Computed values

Compound & Space group & Case & Theory & Remark & Result \\
\hline
gas-phase adduct of Ta(CH$_{3}$)$_{3}$Cl$_{2}$ with HBr preceding protonolysis to Ta(CH$_{3}$)$_{3}$BrCl and HCl & - & calculated as a singlet & PBE0-D3(BJ)//ωB97X-D3(BJ) & not checked against measurements & H − H(separated reactants) at 298 K -11.8 kJ/mol \\
α-quartz SiO2 & P3221 & C on Si's site next to interstitial F, net spin 1 μB at charge -2 and 0 μB at charge -3 & DD-r2SCAN & it has rearranged away from the named sites; a lower electronic state was found; the pair isn't bound at some charges; an unsure charge correction; such values missed their lab check & Franck–Condon energy E$_{FC}$ in final charge state -2, from the ground-state geometry of initial charge state -3 4.06 eV; Franck–Condon energy E$_{FC}$ in final charge state -3, from the ground-state geometry of initial charge state -2 3.58 eV \\
H$_{3}$O⁺-assisted cleavage of the Ge–O bond by HF in water for the GeF$_{3}$-OGe(OH)$_{3}$ cluster model of GeO$_{2}$ & - & 1 M pre-complexed etchant, +3 explicit H2O, associative route & PBE0-D3(BJ)/SMD//B3LYP-D4 & this method missed its lab check & complexation free energy at 25 °C (reactant complex minus separated reactants) 22.6 kJ/mol \\
grain-boundary diffusion of Sn along the Σ11 (113)[1$\bar{1}$0] symmetric tilt boundary of fcc Ir & - & - & RPBE & the same calculation in r2SCAN missed its lab check & E$_{m}$ of the Sn–vacancy complex on Ir sites, ∥ [1$\bar{1}$0] 1.91 eV; E$_{m}$ of the Sn–vacancy complex on Ir sites, ∥ [33$\bar{2}$] 2.81 eV \\
substitutional Cl on the O site in amorphous Ga-Zn-O (Ga:Zn = 1:1) & - & mean over sites, Fermi level at the conduction band minimum, against ½Cl$_{2}$ and ½O$_{2}$ & DD-PBE0 & a learned potential made the glass; not checked against measurements; some of its traps are shallow in r2SCAN, and may ionise in a larger cell & formation energy in charge state -1 2.07 eV \\
adsorbed NH on Al/Cu-terminated η2-CuAl(001), axes b < c < a & - & 1.23 nm² surface supercell & rev-vdW-DF2 & not checked against measurements; the surface itself rearranges; may be far too high, as forms that rebuild the surface were set aside & E$_{form}$ per adsorbate (mean, 10.6 nm⁻², reference states NH$_{3}$(g), H$_{2}$(g)) -0.61 eV \\
amorphous In-Ga-Zn-O (In:Ga:Zn = 1:1:4) & - & 11 O atoms (those within 4 Å of the defect) at an O vacancy (charge 0; the missing O was bonded to 1 In and 3 Zn; nearest metals Zn at 1.5 Å, Zn at 1.6 Å, Zn at 1.6 Å, In at 2.4 Å and Zn at 3.6 Å) & r2SCAN meta-GGA & not checked against measurements; a learned potential made the glass & mean initial-state chemical shift in O 1s binding energy with respect to the same sites in the defect-free host 0.03 eV \\
the aqueous conversion of [TiO(C2H4NO2)2(OH)2]²⁻ (octahedral, singlet, ligand bound by 2 amine N and 1 carboxyl O) to [TiO(C2H4NO2)2(OH)2]²⁻ (octahedral, singlet, ligand bound by 1 amine N and 2 carboxyl O) & - & ligand, in any protonation state: glycinate & ωB97M-V/SMD//B3LYP-D4 with 12 explicit outer waters and a learned potential's vibrations & not checked against measurements; unsure by about 10 kJ/mol & standard ΔG at 25 °C 6.0 kJ/mol \\
F diffusion along the coincidence interface of Cu(111) with bcc Ta(110) & - & matched at 14:10 surface cells, rotated by 10.2°, Ta strained by 3.1% and -2.7% & RPBE & the same calculation in r2SCAN missed its lab check; an idealized interface & E$_{m}$ of the F–vacancy complex on Cu sites, ∥ [$\bar{1}$01] 1.37 eV; E$_{m}$ of the F–vacancy complex on Cu sites, ∥ [1$\bar{2}$1] 1.37 eV; E$_{m}$(F_i) along [$\bar{1}$01] 1.09 eV; E$_{m}$(F_i) along [1$\bar{2}$1] 1.09 eV \\
Sb on Se's site in free-standing monolayer PdSe2 (pentagonal) & - & - & HSE06 hybrid DFT & such sites, shapes and spins missed their lab check & net magnetic moment from spin at q = +1 0.0 μB; nearest-neighbor Sb–Se distance in charge state +1 2.46 Å; atomic charge of Sb by Bader partitioning, total charge +1 0.87 e; net magnetic moment from spin at q = 0 1 μB; nearest-neighbor Sb–Se distance in charge state 0 2.53 Å; atomic charge of Sb by Bader partitioning, total charge 0 0.68 e \\
m-HfO$_{2}$($\bar{1}$11) surface with mixed hydroxylation, 2.3 bridging and 2.3 terminal OH per nm² & - & reaction O-H* + Mn(EtCp)2 → O-Mn(EtCp)* + EtCpH (first ligand exchange), surface cell area 1.31 nm² & RPBE//r2SCAN+rVV10 & not checked against measurements; the gas's spin state is unsure & reaction energy with both reactants and products at infinite separation -0.21 eV; energy change from the separated reactants to the separated products, at the energetically preferred site found -0.12 eV; energy of the adsorbed products relative to the separated reactants, before desorption 0.86 eV \\
cubic PtAl$_{2}$ & Fm$\bar{3}$m, No. 225 & CaF2-type, uniaxial tensile stress along [111] superimposed on a fixed hydrostatic pressure of 4 GPa, other stresses relaxed, stress and strain measured from the pressurized state & r2SCAN meta-GGA & past the first instability in r2SCAN & lateral strain ε$_{lat}$ parallel to [1$\bar{1}$0] at 30% axial extension -9.0 %; lateral strain ε$_{lat}$ parallel to [1$\bar{1}$0] at 32.5% axial extension -9.3 %; lateral strain ε$_{lat}$ parallel to [1$\bar{1}$0] at 33.8% axial extension -9.5 %; lateral strain ε$_{lat}$ parallel to [1$\bar{1}$0] at 35% axial extension -9.6 %; lateral strain ε$_{lat}$ parallel to [1$\bar{1}$0] at 36.2% axial extension -9.8 %; lateral strain ε$_{lat}$ parallel to [1$\bar{1}$0] at 37.5% axial extension -10.3 % \\
zinc-blende GaP & F-43m & interstitial H, charge +1 & HSE06 (partly with r2SCAN force constants) + T-matrix & not checked against measurements; the defect's scattering is probably a little low; a charged defect's resonance can depend on the cell's size; rough, as an atom is too loosely held to be harmonic & lowest resonant phonon-scattering frequency, sharp or broad, from the scattering phase shifts 2.0 THz \\
Ga-Zn-O in the amorphous phase (Ga:Zn at. ratio 5:1) & - & O atom (of a hydroxyl; neighbours Ga at 1.86 Å (which has 4 O), Ga at 1.90 Å (5 O); H at 0.983 Å; 0.98 Å from the defect) at interstitial H (charge +1; as a hydroxyl; nearest metals Ga at 2.4 Å, Ga at 2.6 Å, Ga at 2.6 Å, Ga at 2.8 Å and Ga at 3.4 Å), broadened by 1 eV, energy scale aligned to the experimental peak of ZnO & LAK with a full core hole on r2SCAN geometries & such values missed their lab check; a learned potential made the glass; includes a lasting rearrangement of the glass & O K-edge absorption onset at a cross section of 0.25 Mb 534.51 eV; O K-edge XAS intensity-weighted average energy (IWAE, 528–548 eV) 539.86 eV; energy of the sole O K-edge XANES peak 538.0 eV \\
vacant oxygen site near the boundary between the HfO$_{2}$ overlayer and gallium-terminated GaAs(001) & - & 0.4 Å into the amorphous HfO2 from interface 2, the lower cation-terminated (001) face of GaAs against HfO2, at a site bonded to 2 Ga + 1 Hf & HSE06 hybrid DFT & one site in one model; one charge is only metastable; this method missed its lab check & (0/-1) charge transition level above the a-HfO$_{2}$ VBM 3.98 eV; trap depth below the conduction band of amorphous HfO$_{2}$, 0/-1 transition 1.58 eV; ε(0/-2) − E$_{VBM}$, GaAs 1.69 eV; trap depth below the GaAs conduction band edge, 0/-2 transition -0.45 eV; (0/-2) charge transition level above the a-HfO$_{2}$ VBM 3.89 eV; trap depth below the conduction band of amorphous HfO$_{2}$, 0/-2 transition 1.66 eV \\
SiH$_{3}$N(CH$_{3}$)$_{2}$ on the Si-terminated (10$\bar{1}$2) surface of TaSi$_{2}$ precovered with 7.9 Br/nm² & - & 1.53 nm² surface supercell & r2SCAN+rVV10//rev-vdW-DF2 & the same calculation in rev-vdW-DF2 missed its lab check on clean surfaces; the surface itself rearranges; an adsorbed state may be short-lived; it may split as it lands; the layer has a lower arrangement that the search missed; may include a further rebuilding of the surface & binding energy to the surface (negative if bound) -0.41 eV \\